crystal, system, functional, remark, reaction threshold energy from thermochemistry at 0 K [eV]
gas-phase ion-pair formation e⁻ + SiMe3(NHMe) → SiMe2(NHMe)⁺ + CH3⁻ + e⁻, -, r2SCAN-D4//ωB97X-D3(BJ), not checked against measurements, 9.29
the gas-phase ion-pair formation e⁻ + SbCl2(SMe) → SbCl(SMe)⁺ + Cl⁻ + e⁻, -, B2GP-PLYP-D3(BJ)//ωB97X-D3(BJ), not checked against measurements, 7.25
gas-phase dissociative ionization e⁻ + AsH2Me → AsHMe⁺ + H + 2 e⁻, -, PBE0-D3(BJ)//ωB97X-D3(BJ), not checked against measurements, 11.54
gas-phase EI fragmentation pathway GaCl(OH)₂ + e⁻ → [GaCl(OH)]⁺ + OH + 2e⁻, -, CCSD(T)//ωB97X-D3(BJ), not checked against measurements, 12.36
gas-phase electron-impact dissociative ionization e + Si₂H₅Cl → SiH₃SiHCl⁺ + H + 2e, parent molecule: chlorodisilane, r2SCAN-D4//ωB97X-D3(BJ), not checked against measurements, 11.11
"dissociative attachment of a free electron to IrH(CO) (gas phase, products Ir(CO)⁻ and H)", -, CCSD(T)//ωB97X-D3(BJ), not checked against measurements, 1.37
gas-phase ion-pair formation e⁻ + SbMe2 → SbMe⁺ + CH3⁻ + e⁻, -, ωB97M-V//ωB97X-D3(BJ), not checked against measurements, 10.12
gas-phase dissociative electron attachment e⁻ + EtCOMe → CH3CO⁻ + C2H5, parent molecule: 2-butanone, PBE0-D3(BJ)//ωB97X-D3(BJ), not checked against measurements, 3.17
the gas-phase dissociative electron attachment e⁻ + HfMeF3 → HfMeF2⁻ + F, -, ωB97M-V//ωB97X-D3(BJ), not checked against measurements, 6.23
gas-phase ion-pair formation e⁻ + RhCp(CO)(PMe3) → RhCp(CO)⁻ + PMe3⁺ + e⁻, -, B2GP-PLYP-D3(BJ)//ωB97X-D3(BJ), not checked against measurements, 8.94
the gas-phase dissociative ionization e⁻ + Ru(EtCp)Et → RuEt + EtCp⁺ + 2 e⁻, -, r2SCAN-D4//ωB97X-D3(BJ), "not checked against measurements; a species has a lower, rearranged form; a ground state's spin is unsure", 11.87
gas-phase dissociative electron attachment e⁻ + BMe2(OSiH3) → BMe(OSiH3)⁻ (rearranged) + CH3, -, B2GP-PLYP-D3(BJ)//ωB97X-D3(BJ), not checked against measurements, 2.54
gas-phase ion-pair formation e⁻ + BMe(OEt) → BMe⁺ + OEt⁻ + e⁻, -, r2SCAN-D4//ωB97X-D3(BJ), not checked against measurements, 11.71
gas-phase electron-impact dissociative ionization e + IrOBr → IrBr⁺ + O + 2e, -, r2SCAN-D4//ωB97X-D3(BJ), not checked against measurements, 14.25
gas-phase dissociative electron attachment e⁻ + GeH2(NCMe) → GeH(NCMe) + H⁻, NCMe: acetonitrile, PBE0-D3(BJ)//ωB97X-D3(BJ), not checked against measurements, 2.20
"dissociative attachment of a free electron to LuOF (gas phase, products LuO⁻ and F)", -, B2GP-PLYP-D3(BJ)//ωB97X-D3(BJ), not checked against measurements, 4.11
gas-phase dissociative electron attachment e⁻ + C3H8 → nPr⁻ + H, parent molecule: propane, ωB97M-V//ωB97X-D3(BJ), not checked against measurements, 4.36
gas-phase dissociative ionization e⁻ + AcOMe → OAc⁺ (rearranged) + CH3 + 2 e⁻, parent molecule: methyl acetate, r2SCAN-D4//ωB97X-D3(BJ), -, 11.21
fragmentation of gaseous Bi(SiH₃)₂ into Bi(SiH₃) and SiH₃⁻ upon electron capture, -, PBE0-D3(BJ)//ωB97X-D3(BJ), not checked against measurements, 0.69
gas-phase electron-impact dissociative ionization ReCl₂ + e⁻ → Cl⁺ + ReCl + 2e⁻, -, ωB97M-V//ωB97X-D3(BJ), not checked against measurements; a ground state's spin is unsure, 17.24
gas-phase dissociative electron attachment e⁻ + BMe2(OCH2CF3) → BMe2 + OCH2CF3⁻, -, PBE0-D3(BJ)//ωB97X-D3(BJ), not checked against measurements, 3.33
the gas-phase ion-pair formation e⁻ + Pd(OH)2 → Pd(OH)⁺ + OH⁻ + e⁻, -, B2GP-PLYP-D3(BJ)//ωB97X-D3(BJ), not checked against measurements, 9.86
"electron-impact ionization of [AlH₃]2(g) with fragmentation (ion: AlH₃⁺, neutral: AlH₃, outgoing electrons: 2)", -, ωB97M-V//ωB97X-D3(BJ), not checked against measurements, 11.76
"process e⁻ + BF₃(OH₂) → BF₂(OH₂)⁻ + F (DEA, gas phase, product anion as loosely associated fragments)", -, CCSD(T)//ωB97X-D3(BJ), not checked against measurements, 5.84
the gas-phase ion-pair formation e⁻ + SbH2(SiMe3) → SbH2⁻ + SiMe3⁺ + e⁻, -, ωB97M-V//ωB97X-D3(BJ), not checked against measurements, 7.38
Ga(PH₃) + Cl⁻ channel of DEA to gaseous GaCl(PH₃), -, r2SCAN-D4//ωB97X-D3(BJ), not checked against measurements, 1.01
gas-phase dissociative electron attachment e⁻ + RhMeF2 → RhF2 + CH3⁻, -, B2GP-PLYP-D3(BJ)//ωB97X-D3(BJ), not checked against measurements, 1.85
gas-phase ion-pair formation e⁻ + ScCl2(NHMe) → ScCl2⁻ + NHMe⁺ (rearranged) + e⁻, -, B2GP-PLYP-D3(BJ)//ωB97X-D3(BJ), not checked against measurements, 8.62
gas-phase dissociative electron attachment e⁻ + BiMe → Bi⁻ + CH3, -, B2GP-PLYP-D3(BJ)//ωB97X-D3(BJ), not checked against measurements, 0.69
dipolar dissociation (DD) channel e⁻ + CF₂=CH → H⁻ + [CF₂C]⁺ + e⁻ (gas phase), "parent molecule: 2,2-difluorovinyl radical", r2SCAN-D4//ωB97X-D3(BJ), not checked against measurements, 14.62
gas-phase electron-impact dissociative ionization SnFI + e⁻ → I⁺ + SnF + 2e⁻, -, B2GP-PLYP-D3(BJ)//ωB97X-D3(BJ), not checked against measurements, 13.12
gas-phase electron-impact dissociative ionization Zn(GeH₃)Cl + e⁻ → Cl⁺ + Zn(GeH₃) + 2e⁻, -, ωB97M-V//ωB97X-D3(BJ), not checked against measurements, 17.53